crystal	system	theory	remark	result
bare Ru(0001)	ordered monolayer of the phosphonic acid C12H27O3P (R-PO(OH)2 → RPO3* + H2, R = dodecyl), 3.17 molecules per nm², 1 per cell	r²SCAN+rVV10 on rev-vdW-DF2 geometries	not checked against measurements	reaction energy per molecule relative to the uncoated surface and gas-phase molecules (negative = favorable) -3.01 eV; work function Φ of the uncoated substrate 5.17 eV
clean Mo(110) single-crystal surface	ordered monolayer of the carboxylic acid C13H23F3O2 (R-COOH → RCOO* + ½ H2, R = 12,12,12-trifluorododecyl), 3.58 molecules per nm², 1 per cell	BEEF-vdW on rev-vdW-DF2 geometries	not checked against measurements; a carboxylate has bent over, and binds through its carbon too	reaction energy per molecule relative to the uncoated surface and gas-phase molecules (negative = favorable) -2.67 eV